DFT results

Task: estimate the DFT-r2SCAN result for PbMg2O4 [Imma].
Answer: magnetization M 0.00 μ_B/atom

Q: What does DFT-r2SCAN give for the magnesium iridium technetium oxide Mg2IrTcO6 [No. 7]?
A: The modulus of rigidity is 79 GPa and the modulus of elasticity is 210 GPa.

Task: estimate the rev-vdW-DF2 result for the silver telluride AgTe4 [No. 166].
Answer: average volume per atom 28.8 Å^3/atom

Q: What does DFT-r2SCAN give for the chromium ruthenium boride Cr2RuB12 [No. 58]?
A: The modulus of rigidity is 246 GPa and the modulus of elasticity is 565 GPa.